First-principles data

HISS gives a neutral indium monovacancy (site 6 of 8) in In8P5As3 (#156) (periodic cell with 48 atoms) (remark: doubtful: the moment doesn't fit the electron count, so bands are partly filled on this k-mesh) a theoretical widest gap near the Fermi level of 0.328 eV, a theoretical gap between filled and empty levels of 0.000 eV, a net spin moment of the cell of 2 μB and a largest spin moment on one atom of 0.470 μB.

DD-r²SCANH gives Ge substituting for Sb in K2AuSb (Cmcm) (1 in 8) (remark: doubtful) a theoretical widest gap near the Fermi level of 1.219 eV.

DD-RSH-CAM predicts that Ag substituting for Al (6-fold site) in theta-Al2O3 (C2/m) (1 in 12) (remark: doubtful) has a theoretical widest gap near the Fermi level of 4.586 eV. In experiments on undoped Al2O3 (θ, C2/m), the band gap is 7.4 eV.

r²SCAN+D3(BJ)-ATM predicts that Ba2LaTaO6 (#12) has a theoretical widest gap near the Fermi level of 4.168 eV and a theoretical gap between filled and empty levels of 4.168 eV.

DFT-HSE06 gives nitrogen incorporated on the oxygen sublattice (site 1 of 7) in LiCrP2O7 (#4) (site fraction 1/28) (remark: doubtful) a theoretical widest gap near the Fermi level of 2.460 eV.

optPBE-vdW predicts that a neutral interstitial hydrogen atom in Cs3SO4F (#215) (periodic cell with 36 atoms) (remark: doubtful) has a theoretical widest gap near the Fermi level of 2.413 eV.

DFT-r2SCAN predicts that Ga substituting for In in MgInAlTe4 (I-4) (1 in 5) has a theoretical widest gap near the Fermi level of 1.817 eV and a theoretical gap between filled and empty levels of 1.817 eV.

DFT-PBEsol gives Mg2CdZnTe4 (#25) a theoretical widest gap near the Fermi level of 1.456 eV and a theoretical gap between filled and empty levels of 1.456 eV.

DD-RSH-CAM predicts that wolframite InNbO4 has a theoretical widest gap near the Fermi level of 6.021 eV and a theoretical gap between filled and empty levels of 6.021 eV.

DFT-r2SCAN gives iodine incorporated on the bromine sublattice in Tl2ZrCl4Br2 (#12) (site fraction 1/8) a theoretical widest gap near the Fermi level of 3.104 eV and a theoretical gap between filled and empty levels of 3.104 eV.

DFT-HSE06 predicts that Cl substituting for Br (site 2 of 2) in ScTl2InBr6 (R3) (1 in 18) has a theoretical widest gap near the Fermi level of 3.482 eV and a theoretical gap between filled and empty levels of 3.482 eV.

RS-DDH gives a neutral interstitial hydrogen atom in Mg5NiO6 (#12) (periodic cell with 36 atoms) a theoretical widest gap near the Fermi level of 4.304 eV, a theoretical gap between filled and empty levels of 4.304 eV, a net spin moment of the cell of 5 μB and a largest spin moment on one atom of 1.701 μB.